- borophosphosilicate glass (Si<sub>28</sub>B<sub>6</sub>P<sub>4</sub>O<sub>75</sub>, B:P:Si = 3:2:14), reaction Si-O + HBr → Si-Br + H-O of one molecule with one Si-O bond, local geometry of one site picked for a low-energy final state: 1.6 Å bond from the attacked Si (4 O ligands) to the leaving O (bound to 1 B and 1 Si, 140° apart): r2SCAN on r2SCAN+rVV10 geometries (remark: barely checked against measurements; the glass is a bond-switching model; probably about 0.2 eV too low, to judge by coupled cluster on molecules) transition-state energy (relative to the free gas and the empty glass) 1.84 eV, activation barrier (from the molecule's lowest state beside the bond) 1.82 eV